With r²SCAN, we obtain for Zn2RhCa3 (#62) a calculated band gap of 0.0 eV.